First-principles data

Bi3O2SeSCl (I4mm, tetragonal) | r2SCAN+rVV10 | G-modulus 27 GPa | Young modulus 71 GPa
MnFe3In3GaO12 (Cmcm, orthorhombic) | r2SCAN+U | G-modulus 75 GPa | Young modulus 198 GPa
Mg9V16O25 (C2/m, monoclinic) | r2SCAN+U | G-modulus 113 GPa | Young modulus 280 GPa
Sc2MgFeRh2 (P-3m1) | DFT (PBEsol) | G-modulus 52 GPa | Young modulus 137 GPa
TiTa15Fe32Al16 (Im-3m, cubic) | DFT (r2SCAN) | G-modulus 156 GPa | Young modulus 384 GPa
Y4MnFe3O12 (P21/c, monoclinic) | DFT (r2SCAN) | G-modulus 83 GPa | Young modulus 217 GPa
MnFeO3 (C2/m) | r2SCAN+U | G-modulus 53 GPa | Young modulus 139 GPa
Heusler Co2FeSi | DFT (r2SCAN) | G-modulus 124 GPa | Young modulus 315 GPa
Ti2TaO6 (C2/m, monoclinic) | r2SCAN+U | G-modulus 137 GPa | Young modulus 347 GPa
MgAlON (P4/mmm) | DFT (r2SCAN) | G-modulus 181 GPa | Young modulus 424 GPa
Mn11Pb2As6 (P-3m1, trigonal) | DFT (r2SCAN) | G-modulus 27 GPa | Young modulus 71 GPa
Mn2ThO6 (P-31m, trigonal) | r2SCAN+U | G-modulus 72 GPa | Young modulus 192 GPa